At the the RPA on a second structure type (on r2SCAN's orbitals) level, AuSb [Fm-3m] shows a ΔE_RPA (zinc blende − this structure) of 284 meV per atom and an unsigned energy difference vs. the zinc blende polymorph (RPA) of 284 meV per atom. At the the RPA on a second structure type (on r2SCAN's orbitals) level, rock-salt SrS [Fm-3m] shows a ΔE_RPA (zinc blende − this structure) of 368 meV per atom and an unsigned energy difference vs. the zinc blende polymorph (RPA) of 368 meV per atom.